thermal ALD of W on W(110) using WOCl₄ and N₂H₄, doses: 10 Pa for 2 s then 100 Pa for 10 s, with 5 s purges
functional: a mean-field microkinetic model on RPBE//rev-vdW-DF2 (worse than guessing on published processes)
remark: this model missed its lab check; saturation is unsure, as dense layers rebuild the surface; etching; that may be false, as this functional puts deposition too far uphill; etching may be this functional's error
net number of W atoms deposited per unit area per cycle at 400 °C: -0.45 atoms/nm²